DFT results

We ran PBEsol ΔSCF on r2SCAN geometries on a defect pair of tin replacing gallium and a missing zinc atom (Sn_Ga–v_Zn) in InGaZnO4 in P2/m, No. 10 (Ga and Zn ordered in rows, charge -1, atom: O with 1 Ga at 1.85 Å, 1 Zn at 1.95 Å and 1 Sn at 2.04 Å, 2.0 Å from the defect) (remark: such values missed their lab check) and found that its O 1s core-level shift relative to the same site in the perfect crystal is -0.39 eV and its O 1s binding energy minus its site-averaged value in the defect-free lattice is -0.29 eV. When an O atom (bonded to 4 Hf at 2.05 to 2.63 Å; 1.7 Å into the amorphous HfO2 from the interface) in a stack of amorphous HfO2 on amorphous InGaZn4O7 is calculated with PBEsol ΔSCF on HSE06 geometries (remark: atoms' shifts narrowly missed their lab check; one small model of the interface; includes this model's interface dipole), the O 1s binding energy shift relative to the average inside the amorphous InGaZn4O7 is -0.11 eV, the initial-state O 1s core-level shift with respect to the average line position inside the a-InGaZn4O7 is -0.51 eV and the final-state part of the O 1s CLS (vs. a-InGaZn4O7 interior mean) is 0.40 eV. We ran HSE06 ΔSCF on r2SCAN+rVV10 geometries on an O atom (bonded to S) of intact adsorbed MeSO3H on a-Al2O3 (7.2 OH/nm²) (coverage 0.90 per nm²) (remark: not checked against measurements; one small patch, and a learned potential made the glass; the surface is metastable, as it has a lower form; at best metastable, as a reacted form is lower) and found that its O 1s CLS w.r.t. the S-bound O site of gas-phase MsOH is -0.75 eV. When an O atom (in a molecule with no bond to the surface; bonded to C; accepting an H bond from N) of intact adsorbed acetic acid on β-Si3N4(0001) slab terminated by 6.0 NH2 and 6.0 NH per square nanometer of surface (coverage 0.67 per nm²) is calculated with HSE06 ΔSCF on r2SCAN+rVV10 geometries (remark: not checked against measurements), the O 1s binding energy shift relative to O bonded to C in gas-phase AcOH is -2.38 eV. When an O atom (of a hydroxyl; neighbours Zn at 2.01 Å (which has 4 O), Zn at 2.23 Å (4 O), Zn at 2.32 Å (4 O), In at 2.47 Å (6 O); H at 0.989 Å; 0.99 Å from the defect) at an O vacancy holding two H (charge +2; as one H on metal and a hydroxyl; the missing O was bonded to 2 In and 2 Zn; nearest metals Zn at 1.8 Å, Zn at 2.3 Å, In at 2.5 Å, In at 2.6 Å and Zn at 2.8 Å) in amorphous ternary oxide containing indium and zinc in a mole ratio of 1 to 3 is calculated with r2SCAN ΔSCF (remark: a learned potential made the glass; without the cell's charged background, about 0.2 eV higher per unit of positive charge), the XPS chemical shift ΔE_b of the O 1s level relative to its mean in the defect-free film is 1.46 eV. We ran r2SCAN ΔSCF on HSE06 geometries on an O atom (bonded to 2 Si at 1.62 to 1.64 Å with an angle of 135°; 5.5 Å from the defect's centre; 3.7 Å into the amorphous SiO2 from the interface) at an O vacancy (charge -1; spin moment 1 μB; 0.5 Å into the monoclinic HfO2 from the interface) in a stack of monoclinic HfO2(001)/amorphous SiO2 stack (remark: atoms' shifts narrowly missed their lab check; one small model of the interface; the mean of any spin-split line; includes this model's interface dipole) and found that its shift in the oxygen 1s binding energy from its average in the interior of the monoclinic HfO2 in the structure without the defect is 1.35 eV. We ran LAK ΔSCF on r2SCAN geometries on an O atom (bonded to 4 Hf at 2.19 to 2.32 Å; 3.4 Å from the defect's centre; 4.9 Å into the amorphous HfO2 from the electrode's outer plane) at N on O's site (2.1 Å into the amorphous HfO2 from the electrode's outer plane) in a stack of amorphous HfO2 sandwiched between TiN(001) electrodes with 5.2 additional O atoms/nm² (remark: atoms' shifts narrowly missed their lab check; one small model of the interface; the stack has a lower, rebuilt form) and found that its defect-induced shift in the O 1s binding energy of the same atom is -0.16 eV. We ran PBEsol ΔSCF on HSE06+D3(BJ) geometries on an O atom (bonded to 1 H at 0.97 Å and 3 Hf at 2.42 to 2.49 Å; 1.8 Å into the amorphous HfO2 from the interface) in a stack of HfO2 (amorphous) on WS2 (monolayer) (remark: atoms' shifts narrowly missed their lab check; one small model of the interface) and found that its O 1s binding energy shift relative to the average inside the amorphous HfO2 is 1.63 eV, its initial-state O 1s core-level shift with respect to the average line position inside the a-HfO2 is 1.09 eV and its final-state part of the O 1s CLS (vs. a-HfO2 interior mean) is 0.54 eV. When an O atom (in CH3O2; bonded to H and C) of reacted HCOOH (turned into CH3O2 (with H from the slab, on Si)) on silicon (100) surface in the 2×1 reconstruction with one hydrogen atom bonded to each dimer atom (coverage 0.85 per nm²) is calculated with r2SCAN ΔSCF on r2SCAN+rVV10 geometries (remark: not checked against measurements; other products may be lower), the O 1s binding energy shift relative to O bonded to H and C in gas-phase HCOOH is -3.13 eV, the initial-state part of the O 1s shift (relative to O bonded to H and C in gaseous HCOOH) is -1.02 eV and the final-state (screening) part of the O 1s shift (relative to O bonded to H and C in gaseous HCOOH) is -2.11 eV. We ran PBEsol ΔSCF on HSE06 geometries on an O atom (bonded to 2 Si at 1.59 to 1.72 Å with an angle of 130°; 2.3 Å from the defect's centre; 1.2 Å into the amorphous SiO2 from the interface) at interstitial H (charge -1; 0.1 Å into the Si from the interface) in a stack of SiO2/Si(110) stack (remark: atoms' shifts narrowly missed their lab check; one small model of the interface) and found that its O 1s BE shift (reference: mean peak position inside the amorphous SiO2, defect absent) is -2.15 eV, its initial-state contribution to the O 1s core-level shift relative to the mean line position inside defect-free amorphous SiO2 is -1.04 eV and its final-state relaxation component of the oxygen 1s photoemission shift from the average line inside the amorphous SiO2 before the defect is introduced is -1.11 eV. We ran HSE06 ΔSCF on an O atom (bonded to 2 Si at 1.59 to 1.63 Å with an angle of 154°; 2.6 Å from the defect's centre; 0.4 Å into the amorphous Si4O5N2 from the interface) at interstitial H (charge +1; 1.0 Å into the Si from the interface) in a stack of Si4O5N2/Si(001) stack (remark: atoms' shifts narrowly missed their lab check; one small model of the interface) and found that its defect-induced shift in the O 1s binding energy of the same atom is 0.93 eV. We ran HSE06 ΔSCF on r2SCAN+rVV10 geometries on an O atom (in CH3O3S; bonded to S, and to Hf of the surface; one of 2 alike) of reacted MeSO3H (split into CH3O3S (on Hf) and H (on O)) on amorphous HfO2 with 6.7 OH per nm² (coverage 0.84 per nm²) (remark: not checked against measurements; one small patch, and a learned potential made the glass; other products may be lower) and found that its O 1s CLS w.r.t. the S-bound O site of gas-phase MsOH is -2.25 eV. We ran HSE06 ΔSCF on r2SCAN geometries on an O atom (neighbours Zn at 1.96 Å (which has 4 O), In at 2.12 Å (5 O), In at 2.13 Å (5 O), In at 2.23 Å (5 O); 3.53 Å from the defect) at an O vacancy (charge +2; the missing O was bonded to 4 In; nearest metals In at 1.8 Å, In at 2.3 Å, In at 2.7 Å, In at 2.7 Å and In at 3.4 Å) in amorphous ternary oxide containing indium and zinc in a mole ratio of 1 to 1 (remark: not checked against measurements; a learned potential made the glass; the structure isn't a minimum in HSE06; includes a lasting rearrangement of the glass; without the cell's charged background, about 0.2 eV higher per unit of positive charge) and found that its XPS chemical shift ΔE_b of the O 1s level relative to its mean in the defect-free film is 0.43 eV. When an O atom (neighbours Zn at 2.01 Å (which has 4 O), In at 2.14 Å (5 O), In at 2.14 Å (5 O), In at 2.37 Å (5 O)) in amorphous In-Ga-Zn oxide (In:Ga:Zn = 2:1:3) (defect-free, quenched sample 2) is calculated with r2SCAN ΔSCF (remark: not checked against measurements; a learned potential made the glass), the XPS chemical shift ΔE_b of the O 1s level relative to its mean in the defect-free film is -0.01 eV. We ran r2SCAN ΔSCF on HSE06 geometries on an O atom (bonded to 1 Al at 1.84 Å and 3 Hf at 2.07 to 2.46 Å; 0.5 Å into the amorphous HfO2 from the interface) in a stack of amorphous Al2O3 with an amorphous HfO2 overlayer (remark: atoms' shifts narrowly missed their lab check; one small model of the interface) and found that its O 1s binding energy shift relative to the average inside the amorphous HfO2 is 0.58 eV. When an O atom (in C2F3O2; bonded to C, and to Si of the surface) of the adsorbed product of the step OH* + CF3COOH → O2CCF3* + H2O on a-SiO2 (4.1 OH/nm²) (coverage 0.69 per nm²) is calculated with HSE06 ΔSCF on r2SCAN+rVV10 geometries (remark: not checked against measurements; one small patch, and a learned potential made the glass; the surface is metastable, as it has a lower form; the product may have lower forms), the O 1s binding energy shift relative to O bonded to C in gas-phase CF3COOH is 0.32 eV. We ran r2SCAN ΔSCF on a hydroxyl's O at interstitial H (charge -1; with two electrons trapped on metals) in amorphous In-Ga oxide (In:Ga = 3:1) (remark: a learned potential made the glass; without the cell's charged background, about 0.2 eV higher per unit of positive charge; most sites may ionize in a larger cell; some sites aren't minima in HSE06; some sites include a lasting rearrangement of the glass; most sites are probably less stable than at charge +1) and found that its average O 1s chemical shift from the mean oxygen binding energy in the defect-free film (15 sites) is 1.05 eV, its O 1s BE shift vs. the defect-free film's O mean (lowest of 15 sites) is 0.38 eV, its XPS binding-energy shift of O 1s from the oxygen average in the defect-free film (highest value among 15 sites) is 2.00 eV, its O 1s XPS binding-energy shift from the element's average in the defect-free film (mean over the 6 sites 2-fold coordinated by In) is 0.82 eV and its O 1s XPS binding-energy shift from the element's average in the defect-free film (mean over the 5 sites 3-fold coordinated by In) is 1.07 eV. We ran HSE06 ΔSCF on an O atom (bonded to 2 Si at 1.70 to 1.71 Å and 1 Zr at 2.36 Å; 1.4 Å into the amorphous SiO2 from the interface) in a stack of amorphous Hf0.5Zr0.5O2 on amorphous SiO2 (remark: atoms' shifts narrowly missed their lab check; one small model of the interface; includes this model's interface dipole) and found that its O 1s binding energy shift relative to the average inside the amorphous Hf0.5Zr0.5O2 is 2.32 eV. When a defect pair of a missing indium atom and hydrogen in an interstitial position (v_In–H_i) in bixbyite In2O3 (charge -2, on the In site with 6 O at 2.13 to 2.23 Å, atom: O with 3 In at 2.05 to 2.12 Å, 2.4 Å from the defect) is calculated with r2SCAN ΔSCF (remark: such values missed their lab check), the O 1s XPS chemical shift relative to the defect-free host is -1.46 eV, the initial-state O 1s binding-energy shift with respect to the pristine crystal is -1.56 eV and the screening contribution to the O 1s binding-energy shift with respect to the pristine crystal is 0.10 eV. When an O atom (neighbours Ga at 1.86 Å (which has 4 O), Zn at 1.97 Å (4 O), In at 2.04 Å (5 O); 3.13 Å from the defect) at an O vacancy (charge 0; the missing O was bonded to 1 In and 2 Ga; nearest metals Ga at 1.5 Å, Ga at 1.6 Å, In at 2.3 Å, Zn at 3.1 Å and Ga at 3.4 Å) in amorphous In-Ga-Zn oxide (In:Ga:Zn = 1:1:2) is calculated with r2SCAN ΔSCF (remark: not checked against measurements; a learned potential made the glass), the XPS chemical shift ΔE_b of the O 1s level relative to its mean in the defect-free film is 0.08 eV. We ran r2SCAN ΔSCF on zinc replacing titanium (Zn_Ti) in anatase TiO2 (charge -2, atom: O with 2 Ti at 1.86 Å and 1 Zn at 2.17 Å, 2.2 Å from the defect) (remark: such values missed their lab check) and found that its O 1s XPS chemical shift relative to the defect-free host is -0.51 eV, its initial-state O 1s binding-energy shift with respect to the pristine crystal is -0.48 eV and its screening contribution to the O 1s binding-energy shift with respect to the pristine crystal is -0.03 eV. We ran r2SCAN ΔSCF on HSE06 geometries on an O atom (bonded to 2 Hf at 2.07 to 2.15 Å and 1 Zr at 2.10 Å; 2.1 Å into the orthorhombic Hf0.5Zr0.5O2 from the interface) in a stack of (100)-oriented orthorhombic Hf0.5Zr0.5O2 on amorphous Al2O3 (remark: atoms' shifts narrowly missed their lab check; one small model of the interface; the alloy is an ordered stand-in) and found that its shift in oxygen 1s binding energy from the average for atoms inside the orthorhombic-phase Hf0.5Zr0.5O2 is -0.27 eV. We ran r2SCAN ΔSCF on an O atom (neighbours Ga at 1.85 Å (which has 4 O), Zn at 1.93 Å (4 O), Zn at 1.99 Å (4 O), Zn at 2.13 Å (4 O)) in amorphous multicomponent oxide with In, Ga and Zn cations in a mole ratio of 1:3:6 (defect-free, quenched sample 4) (remark: not checked against measurements; a learned potential made the glass) and found that its XPS chemical shift ΔE_b of the O 1s level relative to its mean in the defect-free film is 0.26 eV. We ran HSE06 ΔSCF on an O atom (bonded to 2 Si at 1.60 to 1.61 Å with an angle of 146°; 3.8 Å from the defect's centre; 5.6 Å into the amorphous SiO2 from the interface) at interstitial H (charge -1; 4.3 Å into the amorphous SiO2 from the interface) in a stack of SiO2/Si0.75Ge0.25(001) system with the in-plane lattice parameter fixed to that of Si (remark: atoms' shifts narrowly missed their lab check; one small model of the interface; the alloy is an ordered stand-in) and found that its O 1s BE shift (reference: mean peak position inside the amorphous SiO2, defect absent) is -0.55 eV.